DFT results

Formula & Symmetry & Case & Method & Remark & Electron effective mass [m_e] & lab value \\
\hline
Sr$_2$TiSnO$_6$ & P4/mmm, #123 & pressurized to 8 GPa & vdW-DF-C09 & - & 0.62 & - \\
Zn$_5$SSe$_2$Te$_2$ & R3m, #160 & +2.4% strain along [11$\bar{2}$0], no Poisson relaxation & PBE & doubtful: the differences between the cells may be largely numerical noise or rounding & 0.08 & - \\
Hf3Sn3N8 & P-6 & - & PBE & - & 0.32 & - \\
TiSi$_3$O$_8$ & Cmmm, #65 & (100) biaxial strain, ε = -0.8% & PBEsol & doubtful & 1.78 & - \\
HfSi3O8 & C2 & - & PBE & - & 0.60 & - \\
Si$_2$GeO$_6$ & C222, #21 & (001) biaxial strain, ε = +2% & PBE & - & 0.54 & - \\
W4SSe7 & Pm & - & GFN1-xTB (tight binding) & doubtful & 0.58 & - \\
cubic perovskite YAlO3 & Pm-3m & - & PBE & - & 0.46 & - \\
HgZnS2 & P3m1 & - & PBE & - & 0.08 & - \\
GeSc2Te4 & Cccm & - & RPBE & doubtful & 0.46 & - \\
MgHfTiO$_5$ & Amm2, #38 & [001] axis strained uniaxially by -1.2% & PBEsol & doubtful & 3.01 & - \\
InAl$_7$N$_8$ & P3m1, #156 & (10$\bar{1}$0) biaxial strain, ε = -2% & PBEsol & - & 0.50 & - \\
Zn2SiO4 & I-42d & -0.75% biaxial strain in the (001) plane & r2SCAN & - & 0.35 & - \\
Mg$_2$GeSiO$_6$ & R3, #146 & - & r2SCAN & - & 0.42 & - \\
NbNO & I41md & at 16 GPa & PBE & - & 0.31 & - \\
Zn$_4$S$_3$O & Cm, #8 & (010) biaxial strain, ε = +2.4% & PBEsol+D3 & - & 0.16 & - \\
In$_2$SbF & - & two-dimensional crystal & PBEsol & - & 0.04 & - \\
Pb$_2$GaNbO$_6$ & Amm2, #38 & - & PBE & doubtful & 2.42 & - \\
In$_2$GaAlO$_6$ & P$\bar{6}$m2, #187 & (11$\bar{2}$0) biaxial strain, ε = +2% & PBEsol & - & 0.22 & - \\
PbHgSe$_2$ & P3m1, #156 & - & rev-vdW-DF2 & doubtful & 0.36 & - \\
SnCSi$_2$O$_8$ & C2, #5 & pressurized to 2 GPa & PBE & - & 0.64 & - \\
Sc$_3$AlN$_4$ & P$\bar{4}$3m, #215 & - & WC & - & 0.49 & - \\
γ-silicon nitride & Fd$\bar{3}$m, #227 & +1.5% biaxial strain parallel to (001), zero out-of-plane strain & r2SCAN+D3(BJ) & - & 0.38 & Si3N4 (amorphous): electron mass 0.5 m_e (film, approximate value) \\
MgZnAl4O8 & F-43m & - & WC & - & 0.35 & - \\